## Cu self-diffusion along the Σ9 (111)/(-1-15)[1-10] asymmetric tilt grain boundary in fcc Cu
RPBE results
remark: the same calculation in r2SCAN missed its lab check
migration barrier of the Cu vacancy (along [1-10]): 0.25 eV
migration barrier of the Cu vacancy (along [11-2]): 0.60 eV
migration barrier of the Cu self-interstitial (along [1-10]): 0.18 eV